First-principles data

According to HSE06, CsCoRhCl₆ [C2] has a maximum absolute site-projected moment within Co spheres of 2.69 μ_B.
At the HSE06 level, VS₃O₉ [Cc] shows a maximum absolute site-projected moment within V spheres of 2.04 μ_B.
According to HSE06, FrFeMo₂O₈ [P-3] has a maximum absolute site-projected moment within Fe spheres of 4.08 μ_B.
According to HSE06, C26H38CuN4O8 [P1] has a maximum absolute site-projected moment within Cu spheres of 0.74 μ_B.
According to HSE06, Ni2Pd3O8 [C2/m] has a maximum absolute site-projected moment within Ni spheres of 1.67 μ_B.
At the HSE06 level, Ba₃Ti₂TaO₉ [P-3m1] shows a maximum absolute site-projected moment within Ti spheres of 0.49 μ_B.
At the HSE06 level, Cs₂TlMoBr₆ [Fm-3m] shows a maximum absolute site-projected moment within Mo spheres of 2.25 μ_B.
At the HSE06 level, Li₂FeIn(P₂O₇)₂ [P1] shows a maximum absolute site-projected moment within Fe spheres of 4.09 μ_B.
According to HSE06, TaNb(PO₄)₃ [R3c] has a maximum absolute site-projected moment within Nb spheres of 0.49 μ_B.
According to HSE06, Na4CoAuO5 [Cmcm] has a maximum absolute site-projected moment within Co spheres of 2.82 μ_B and a maximum absolute site-projected moment within O spheres of 0.38 μ_B.
At the HSE06 level, Pb3Mn5V2O16 [P-3m1] shows a maximum absolute site-projected moment within Mn spheres of 4.12 μ_B.
According to HSE06, NaLi₂Mn(CO₃)(PO₄) [P-1] has a maximum absolute site-projected moment within Mn spheres of 4.17 μ_B.